Computed values

compound & space group & method & formation energy [eV per atom] \\
\hline
Pb4Sn11VTe16 & Cm, No. 8 & r2SCAN+rVV10 & -0.33 \\